Calculated properties

formula	system	functional	remark	infrared band strength per cell for out-of-plane polarisation [km/mol]
adsorbate-free Si(100) with tilted dimers in a p(2×2) arrangement	band of the antisymmetric C-H stretch of CH2 bonded to C and N (the lower in wavenumber of 2 such; one mode per cell) at the reacting site after the step Hf(NEtMe)4 → Hf(NEtMe)3* + NEtMe*, simulation cell of 1.2 nm²	GGA-PBEsol	not checked against measurements; the product may have lower forms	18